When the reaction HF(g) → HF(surface, split or whole) on α-quartz SiO2(0001) slab with 3.5 HF adsorbed per nm² of its initially bare, Si–O–Si-bridged face (periodic surface cell, 1.44 nm² in area) is calculated with rev-vdW-DF2//r2SCAN+rVV10 (remark: not checked against measurements; a rebuilt layer, which a real surface needn't reach), the mean energy change of the reaction on going from zero to this coverage is -1.27 eV and the mean reaction energy between 2.8 nm⁻² and this coverage is -1.44 eV. We ran vdW-DF2 on EtI adsorbed on bare Ru(0001) (0.99 intact molecules per nm²) (remark: at best metastable, as a reacted form is lower in r2SCAN+rVV10) and found that its shortest bond from adsorbate I to surface Ru is 2.87 Å. We ran r2SCAN with HSE06 band edges on an As dopant on a Ce site in ceria (CeO2) [Fm-3m] (remark: a further charge may be stable; this method missed its lab check) and found that its only stable charge state is 1 e. When the reaction Ir(cod)Cp(g) + 5/4 CH3CH(CH3)OH(g) → Ir(s) + 13/8 cod(g) + 5/4 CH3C(CH2)OH(g) (cod: 1,5-cyclooctadiene) is calculated with rev-vdW-DF2 (remark: this method missed its lab check, putting depositions too far uphill), the reaction energy (electronic) is 0.48 eV, the Δ_rG at 200 °C, p_i = 1 bar for every gas is -0.15 eV, the Δ_rG at 300 °C, p_i = 1 bar for every gas is -0.28 eV and the Δ_rG at 400 °C, p_i = 1 bar for every gas is -0.41 eV. We ran HISS on a-In-Zn-O (In:Zn = 1:3) containing an O_i defect (at a site where it rests at charge 0 as a peroxide ion, with O bonded to Zn at 1.94 Å, Zn at 2.08 Å, Zn at 2.15 Å, and O bonded to Zn at 1.99 Å, Zn at 2.14 Å, Zn at 2.29 Å, Fermi level at the conduction band minimum, against ½O2) (remark: a learned potential made the glass; not checked against measurements, and a related check on crystals missed; one site in one model) and found that its E_f (q = 0) is 0.68 eV. We ran DFT-r2SCAN on slip by 1/2[1-10] on the (111) plane in cubic BN [F-43m] (shuffle set, free-electron concentration of 2×10²⁰ cm⁻³) (remark: not checked against measurements) and found that its unstable SFE with out-of-plane relaxation only is 7384 mJ/m², its fraction of the full slip at which the generalized stacking fault energy peaks, relaxed only along the normal is 0.5 and its ideal shear strength (atoms relaxed only normal to the slip plane) is 93.33 GPa. When the reaction AlFI2(g) + e⁻ → AlFI(g) + I⁻(g) is calculated with ωB97M-V//ωB97X-D3(BJ) (remark: not checked against measurements), the thermochemical threshold at 0 K is 0.45 eV. When the Σ29 (520)[001] symmetric tilt grain boundary in bcc Ta is calculated with DFT-PBEsol (remark: the same calculation in r2SCAN missed its lab check), the grain boundary energy per unit area is 1.648 J/m^2. When an adsorbed aluminum cluster of 5 atoms on single-layer MoS2 (most stable configuration found, no reaction with the surface) is calculated with r2SCAN+rVV10 (remark: this method missed its lab check; a larger cell may hold a lower, longer shape), the energy gain per atom on clustering of isolated adatoms (positive if clustering is favorable) is 0.71 eV, the dissociation energy for loss of one atom as an isolated adatom is 0.97 eV, the energy per atom relative to the bulk metal is 1.50 eV, the binding energy per atom relative to free atoms (positive = bound) is 2.24 eV and the energy cost of dividing into two surface-bound clusters with 3 and 2 atoms is 1.99 eV. When a C atom (bonded to 2 H, and to O and Al of the surface) of intact adsorbed CH2 on OH-terminated amorphous Al2O3 (7.2 OH nm⁻²) (adsorbed at a surface density of 0.90 × 10¹⁴ per cm²) is calculated with HSE06 ΔSCF on r2SCAN+rVV10 geometries (remark: one small patch, and a learned potential made the glass; the surface is metastable, as it has a lower form; at best metastable, as a reacted form is lower; a bond of the surface opens), the C 1s BE (vs. E_vac of the adsorbate-free surface, one-point calibration to experiment) is 290.46 eV. When the reaction O-H* + MoOF4 → O-MoF4(OH)* on amorphous Ta2O5 surface with an OH density of 4.7 nm⁻² (1.27 nm² periodic slab, gas held at 10 Pa) is calculated with transition-state theory on r2SCAN+rVV10 (remark: this method missed its lab check on sticking probabilities; a lower path may exist; a proton moves first, over the path's highest saddle; includes a surface proton's move; one patch of a glass that a learned potential made; other bonds change too; the slab has a lower form), the log10(A / s⁻¹) for the reaction from the adsorbed state at 250 °C is 13.4 and the log k (base 10, k in s⁻¹) for the surface reaction from the adsorbed state at 250 °C is 10.3. We ran HSE06 (partly with r2SCAN force constants) + T-matrix and Boltzmann transport on a F interstitial in 3C-SiC (q = +1, defect density 1×10²⁰ cm⁻³, without phonon-carrier scattering) (remark: the same calculation in r2SCAN missed its lab check on dopants that give free carriers; the defect's scattering is probably a little low; may not be converged in the phonon mesh; from a small supercell, whose images affect the defect strongly; rough, as an atom is too loosely held to be harmonic) and found that its phonon thermal conductivity degradation (T = 300 K) is 42 % and its 300 K thermal resistivity rise due to defects is 1.3 m K/kW. We ran HSE06 (relaxed in HSE06) on O interstitial in amorphous In-Ga-Zn-O (In:Ga:Zn = 1:2:1) (site relaxing to a peroxide at q = 0, d(O–Zn) = 2.03 Å and d(O–In) = 2.17 Å on the first O, d(O–In) = 2.18, 2.25, 2.52 Å on the second) (remark: a learned potential made the glass; not checked against measurements, and a related check on crystals missed; the RPA puts such levels lower in energy; one site in one model) and found that its E_CBM - E(0/2-) is 1.46 eV. We ran r2SCAN + dilute-defect thermodynamics with r2SCAN vibrations on a Si-on-Ti antisite in hexagonal Ti5Si3 [P63/mcm] (site of multiplicity 6 and symmetry m2m) (remark: not checked against measurements; uses lower magnetic states in which it wasn't relaxed) and found that its log10 c_eq (per lattice site) at 400 °C, stoichiometric composition is -30.6, its log10 of the equilibrium defect concentration per lattice site at 400 °C with 0.2 at.% excess Si is -15.9 and its log10 of the equilibrium defect concentration per lattice site at 400 °C with 0.2 at.% excess Ti is -39.8. When gaseous CoOCl⁻ (quartet, anion of: chlorooxocobalt) is calculated with ωB97X-D3(BJ), the vibrational wavenumber in the harmonic approximation (mode 1 out of 4, lowest first) is 126 1/cm, the vibrational wavenumber in the harmonic approximation (mode 2 out of 4, lowest first) is 128 1/cm, the vibrational wavenumber in the harmonic approximation (mode 3 out of 4, lowest first) is 334 1/cm and the vibrational wavenumber in the harmonic approximation (mode 4 out of 4, lowest first) is 889 1/cm. When the etch step F2(g) → F (on a further Si) + F (on the site's own Sn and its neighbour Si), with the surface's Sn-Si parted (the first reaction of F2 near the Sn-Si back bond of (*Si)2(*SiH)SnH; Sn in place of the reacting Si atom) on H-terminated Si(100)-(2×1) (one H per dimer atom) (simulation box with 1.18 nm² in-plane area) is calculated with r2SCAN+rVV10, the outward dipole moment of the cell with the products adsorbed, relative to the unreacted surface is -0.13 e Å.